Calculated properties

r2SCAN+U+rVV10 predicts that HgMn3Cl8 [R-3m, no. 166] has a first-neighbor distance r(Mn–Cl) of 2.55 angstrom and a first-neighbor distance r(Hg–Cl) of 2.66 angstrom.

r2SCAN+rVV10 gives Cs3SmHo2S6 [C2/m, no. 12] (remark: 4f levels left out) an E_above_hull of 4 meV atom⁻¹ and a density of 5.15 g/cm³.

r2SCAN+rVV10 gives Zn3AsI3 [Pm] a 5p orbital population per I atom (occupied states) of 5.5 and an occupied I 5p band center relative to the valence band maximum of -2.67 eV.

r2SCAN gives Nd3Mn4Sn4 [Immm, no. 71] a K0 of 70 GPa.

r2SCAN+rVV10 gives NaAgInCl6 [P312, no. 149] a volume per atom of 24.5 Å³/atom.

HSE06 gives Pb2Te2O7 [Cm, no. 8] a calculated Eg^dir of 3.69 eV, a calculated band gap in the presence of spin-orbit coupling of 3.29 eV and a calculated direct band gap with SOC of 3.54 eV.

r2SCAN gives Cs2PbF5 [Immm, no. 71] a volume per atom of 24.5 Å³/atom.

r2SCAN gives Ir2AgZn9 [P4/mmm, no. 123] a density of states at the Fermi energy including spin-orbit interaction of 0.27 per eV per atom.

r2SCAN gives Fe5Rh2Pd2 [C2/m, no. 12] a Bader volume averaged over Fe sites of 11.3 Å3, a Bader volume averaged over Rh sites of 16.0 Å3 and a Bader volume averaged over Pd sites of 15.9 Å3.

r2SCAN+U+rVV10 shifted to the HSE06 gap gives Fr2NiBr5 [I4mm, no. 107] a no(589 nm) of 1.40 and a real part of the refractive index for E ∥ c at 589 nm of 1.60.

r2SCAN+SOC predicts that C15H12BrNO2S [P-1] has a r2SCAN band gap with spin-orbit coupling of 2.35 eV.

r2SCAN+U+rVV10 shifted to the HSE06 gap gives KPbCoCl5 [C2/c] a n(589 nm) for E ⊥ bc of 1.80, a real part of the refractive index for E ∥ c at 589 nm of 1.82 and a refractive index nb at 589 nm of 1.83.

r2SCAN predicts that Y3Mg3Pd2Cu [P-62m, no. 189] has a C_abs/V of a small sphere in water (400–700 nm) of 24 μm²/μm³ and a C_abs/V of a small sphere in water (700–1350 nm) of 5.4 μm²/μm³.

r2SCAN predicts that YGa3 [R-3m, no. 166] has an interband part of Im ε(ω) at a photon energy of 3 eV of 15 and an interband part of Im ε(ω) at a photon energy of 5 eV of 7.9.

r2SCAN+U predicts that Ba4CoTi2O10 [Cmce] has a net magnetization of 0.047 T.

r2SCAN shifted to the HSE06 gap gives BaPdO3 [C2/m, no. 12] a calculated onset–gap separation (E_onset − E_gap) of 0.17 eV, a direct optical absorption onset E_onset at 10 μm⁻¹ of 2.78 eV, an absorption coefficient at 589 nm from direct transitions of 0.00 per μm and an ideal PCE at 0.5 μm absorber thickness (direct transitions only) of 11.2 %.

r2SCAN+rVV10 gives LiOH·H2O [C2/m] an E_above_hull of 0.0 meV atom⁻¹, a cohesive energy of 3.78 eV atom⁻¹ and a density of 1.59 g/cm³. In experiments on it, the density is 1.51 g/cm³ (monoclinic).

r2SCAN+U gives U2Np3O10 [P-1, no. 2] an average electron effective mass of 5.60 mₑ.

r2SCAN predicts that BaHfSe3 [Cmcm] has a non-SOC r2SCAN band gap of 0.61 eV.

r2SCAN+U gives In3UI2Cl6 [C2/m, no. 12] a formation enthalpy of -1.31 eV atom⁻¹.

r2SCAN gives reidite (ZrSiO4) [I41/a] a me* (DOS) of 19 mₑ, an electron effective density of states (Nc) at 300 K of 2e+21 cm⁻³, a gap to the next-higher conduction band of 0.00 eV, an effective hole mass of 2.2 mₑ, a density of states effective mass of holes of 5.6 mₑ and an effective valence band density of states (300 K) of 3.3e+20 cm⁻³.

r2SCAN+U+rVV10 gives Tl2AgCuCl5 [Cmc21, no. 36] an average net Bader charge per Tl atom of 0.79 e, an average net Bader charge per Ag atom of 0.68 e, an average net Bader charge per Cu atom of 0.80 e and an average net Bader charge per Cl atom of -0.61 e.

r2SCAN predicts that PdPt3B2 [Pm, no. 6] has a Drude plasma energy ħΩ_p of 5.60 eV, a root-mean-square Fermi velocity of 8.58 ×10⁵ m/s, a figure of merit ρ0λ of 13.6 ×10⁻¹⁶ Ω m², a lowest free-carrier plasma energy of 4.58 eV, a plasma frequency along the direction where it is highest of 6.51 eV and an electrical resistivity times electron mean free path (ρ·λ) for transport along the best axis of 9.94 ×10⁻¹⁶ Ω m².

r2SCAN gives LaAu3Ga7 [R-3c, no. 167] a calculated Eg of 0.00 eV.